{"formula": "Sr3Si2B6O16", "sg": "P-1", "case": "electrons", "xc": "r2SCAN + SOC", "Seebeck coefficient at 900 K (doping 1e+18 per cm³) [μV/K]": -566, "Seebeck coefficient at 900 K (doping 1e+19 per cm³) [μV/K]": -369, "Seebeck coefficient at 900 K (doping 1e+20 per cm³) [μV/K]": -187, "Seebeck coefficient at 900 K (doping 1e+21 per cm³) [μV/K]": -87}
{"formula": "Ba2AuP", "sg": "Fm-3m", "case": "T/K = 300", "xc": "r2SCAN+rVV10", "lattice thermal conductivity [W/(m K)]": 1.3, "isotopically pure lattice thermal conductivity [W/(m K)]": 1.3, "lattice thermal conductivity in 100 nm grains [W/(m K)]": 1.1, "lattice thermal diffusivity [mm²/s]": 0.94, "isochoric heat capacity [MJ/(m³ K)]": 1.36, "heat capacity weighted anharmonic linewidth percent of frequency": 3.5}
{"formula": "Y2CuP2O", "sg": "C2/m", "case": "at 600 K", "xc": "r²SCAN", "median free path (heat carriers) [nm]": 15, "median speed (heat carriers) [km/s]": 2.8, "median lifetime (heat carriers) [ps]": 4.1}
{"formula": "Nb2Co2GaSb", "sg": "I-42d", "case": "at 600 K", "xc": "r²SCAN", "frequency below which heat is carried (50%) [cm-1]": 89, "frequency below which heat is carried (90%) [cm-1]": 189}
{"formula": "Sr4GeP4", "sg": "P-43n", "xc": "r2SCAN+rVV10", "remark": "without LO-TO splitting", "top optical phonon [cm-1]": 349}
{"formula": "BaAgBiS3", "sg": "P21/m", "case": "at 300 K", "xc": "r2SCAN+rVV10", "lattice thermal conductivity within one 100 nm grain (a) [W/(m K)]": 0.60, "lattice thermal conductivity within one 100 nm grain (b) [W/(m K)]": 1.1, "lattice thermal conductivity within one 100 nm grain (c) [W/(m K)]": 0.66}
{"formula": "ordered Mg0.5Zn0.5SiAs2", "sg": "I-4", "xc": "r2SCAN + SOC", "undoped carriers of each sign (900 K) [per cm³]": 7.5e+15}
{"formula": "ZnNi2IrO6", "sg": "R3", "case": "T/K = 600", "xc": "r2SCAN+U", "cubic forces at classical thermal displacements percent of harmonic": 22, "four phonon percent of heat carrying phonons scattering": 19, "tunnelling percent of conductivity": 11}